Q: What does r2SCAN give for interstitial hydrogen near the interface between SiO₂ and Si(110) (5.2 Å into the amorphous SiO2 from interface 2, bonded to 1 O at charge +1, bonded to 1 Si at charge -1) (remark: one site in one model; one charge is only metastable; its depth differs with its charge; the same calculation in HSE06 missed its lab check)?
A: The E(+1/-1) − EV, with EV of Si is 0.95 eV.

Q: What does HSE06 give for an N dangling bond (backed by two Si) near the interface of Si3N4 on Si(001) (0.7 Å into the Si from interface 1) (remark: one site in one model; this method failed its lab check)?
A: The E(+1/-1) − EV, with EV of Si is 0.03 eV.

Task: estimate the r2SCAN result for an O vacancy near the interface of HfO₂/SiO₂ on Si(001) (0.5 Å into the amorphous SiO2 from interface 2, the first interface of SiO2 with HfO2, at a site bonded to 2 Hf + 1 Si) (remark: one site in one model; one charge is only metastable; the defect moves or rebonds away from this site; a nearby site is lower; a lower state of another sort isn't counted; the same calculation in HSE06 missed its lab check).
Answer: E(+2/+1) − EV, with EV of Si 1.30 eV

Q: What does HSE06 give for missing N atom near the interface of a Si₄O₅N₂ film on Si(001) (1.9 Å into the amorphous Si4O5N2 from interface 2, at a site bonded to 3 Si) (remark: one site in one model; one charge is only metastable; the defect moves or rebonds away from this site; this method missed its lab check)?
A: The E(+1/-1) − EV, with EV of Si is 1.62 eV, the EC − Et (+1/-1, Si) is -0.50 eV, the +1/-1 trap level above the valence band edge of amorphous Si₄O₅N₂ is 3.89 eV and the separation between the amorphous Si₄O₅N₂ conduction-band edge and the +1/-1 trap level, EC − Et is 2.11 eV.